When PtPdLa2O5 in P2/m, No. 10 is calculated with r2SCAN, the volume is 14.1 Å³/atom.